Simulation summary

Compound & Space group & Functional & Density of states within about 0.4 eV of the Fermi level [states/eV per atom] \\
\hline
Si$_{2}$SbTe$_{2}$Se & #6 & rVV10 & 0.255 \\